Calculated properties

monoclinic gallia, Ca_Ga-Li_Ga, charge -2, spin 1/2, on the Ga site with 4 O at a mean 1.84 Å and the Ga site with 6 O at a mean 2.00 Å, about C1 symmetry, nucleus: Ga with 6 O at 1.93 to 2.03 Å, 1.93 Å from the atom with the most spin / HSE06 hybrid DFT (remark: the isotropic part lacks core polarization) / isotropic hyperfine parameter a(⁶⁹Ga): -85.1 MHz / anisotropic part (A∥ − a_iso)/2 of the ⁶⁹Ga hyperfine interaction: -0.82 MHz
wurtzite gallium(III) nitride, Fe_Ga-Ge_Ga, charge +1, spin 5/2, about Cs symmetry, nucleus: Ga with 4 N at 1.94 to 1.95 Å, 3.19 Å from the atom with the most spin, mean of 2 alike / r2SCAN on HSE06 geometries (remark: the isotropic part lacks core polarization; in a test radical the isotropic part was over 25% off the all-electron value) / isotropic hyperfine parameter a(⁶⁹Ga): 7.33 MHz / anisotropic part (A∥ − a_iso)/2 of the ⁶⁹Ga hyperfine interaction: 1.08 MHz